Within r2SCAN+rVV10, Ni (001) deposited on MgSiN2 (100) (remark: this method failed its lab check) is found to have a work of separation of 2.65 J/m², a work of adhesion (at most twice the metal's surface energy) of 2.65 J/m² and a contact angle of 95 degrees. YOF (0001) [R-3m] covered by Al (111) [Fm-3m] was studied in r2SCAN+rVV10 with HSE06 band edges (remark: this method failed a lab check: a barrier's change between two metals on one substrate), where its electron barrier equals 2.44 eV and its hole barrier equals 4.22 eV.